DFT results

compound; space group; functional; ε_elec from r2SCAN
Bi2CdS4; C2/m; DFT-r2SCAN; 10.23
GaHg3F6; R-3m, rhombohedral; DFT-r2SCAN; 3.47
Ac4O5S; P-3m1; DFT-r2SCAN; 4.39
TiHfO4; P2/c, monoclinic; DFT-r2SCAN; 5.39
tetragonal zircon BiVO4; I41/amd; DFT-r2SCAN; 5.33
B6O3N4; P6_3/m, hexagonal; DFT-r2SCAN; 3.19
NdCsTe2; R-3m, rhombohedral; DFT-r2SCAN; 5.85
Ag2CuPO4; P1; DFT-r2SCAN; 4.82
TcCs2O3F3; P6_3mc, hexagonal; DFT-r2SCAN; 2.65
HfRb2GeO5; Cmcm, orthorhombic; DFT-r2SCAN; 3.44
GeTeSe; I2_12_12_1, orthorhombic; DFT-r2SCAN; 8.56
Sr23SiO24; Cm, monoclinic; DFT-r2SCAN; 3.64
Hg4MgS5; I-4m2, tetragonal; DFT-r2SCAN; 8.32
Be4Zn3O7; P6_3, hexagonal; DFT-r2SCAN; 3.45
Sn3O4F4; P-4m2, tetragonal; DFT-r2SCAN; 3.16
Li2Ge2O5; Ccc2; DFT-r2SCAN; 2.75